Within HSE06 hybrid DFT, Mg substituting for Mo (10-fold site) in MoAl4 (Cm) (1 in 6) is found to have a substitution energy of 2.5 eV.
Zn-site In (In_{Zn}) in stannite-type Cu2ZnGeS4 (site fraction 1/5) was studied in r2SCAN meta-GGA, where its substitution energy equals 1.5 eV.
Within DFT (PBEsol), Ge substituting for Pb (site 3 of 3) in Pb5Sn3Te8 (Cmmm) (1 in 10) is found to have a substitution energy of 0.7 eV.
Substitutional As on the Ge site in Hf$_{3}$GeCN (No. 164) (substitution level 1/6) was studied in TM (remark: doubtful: it includes the strain energy of another functional's geometry), where its substitution energy equals -0.1 eV.
Within vdW-DF2, substitutional Si on the Ge site in BaNiGe (No. 62) (substitution level 1/8) (remark: doubtful: it includes the strain energy of another functional's geometry) is found to have a substitution energy of 0.1 eV.
Substitutional Y on the Sr site in SrPd$_{6}$Sb$_{4}$ (No. 187) (substitution level 1/6) was studied in PET-OMat-S (machine-learned potential), where its substitution energy equals -0.1 eV.
Within MS1, substitutional Cd on the In site in Pt$_{9}$ZnIn$_{2}$ (No. 123) (substitution level 1/4) (remark: doubtful: it includes the strain energy of another functional's geometry) is found to have a substitution energy of 0.9 eV.
Within DFT (PBEsol), Cd substituting for Al (site 1 of 2) in RuNiCu2Al4 (Amm2) (1 in 16) is found to have a substitution energy of 1.4 eV.
Within HSE06 hybrid DFT, Pb substituting for Ag in KAgSe (P4/nmm) (1 in 8) (remark: doubtful: it includes the strain energy of another functional's geometry) is found to have a substitution energy of 1.7 eV.
Within MACE-MPA-0+D3(BJ) (machine-learned potential), substitutional Co on the Ag site (site 1 of 2) in Ag$_{2}$HgGeTe$_{4}$ (No. 82) (substitution level 1/8) is found to have a substitution energy of 0.5 eV.
Substitutional Pb on the Al site in Zn$_{2}$AlNO$_{2}$ (No. 36) (substitution level 1/6) was studied in DFT-LDA (remark: doubtful: it includes the strain energy of another functional's geometry), where its substitution energy equals 6.6 eV.
W incorporated on the Hf sublattice (WHf) in Ga2TiHf (P4/mmm) (site fraction 1/8) was studied in DFT (PBEsol), where its substitution energy equals 1.2 eV.